Simulation summary

r2SCAN+rVV10 predicts that the Wulff shape of tetragonal (P42/nmc) Hf0.5Zr0.5O2 (indexed on the primitive cell, bare, built from the faces (001), (100), (101), (110), (112)) (remark: not checked against measurements) has a contribution of (110) facets to the total surface area of 7 %.